Computed values

HSE06 predicts that an interstitial Nb atom in diamond cubic Si [Fd-3m] (charge +1, spin 1, about C3v symmetry, nucleus: Si with 4 Si at 2.35 to 2.36 Å, 4.52 Å from the atom with the most spin, mean of 3 alike) (remark: sensitive to the k-mesh) has a net spin within the atom's Voronoi cell of 0.003 electrons, a Ns↑ − Ns↓ in the atom's PAW sphere of -0.001 electrons, a l = 1 component of the spin population in the atom's PAW sphere of -0.004 electrons and an integrated d spin density inside the atomic PAW sphere of 0.002 electrons.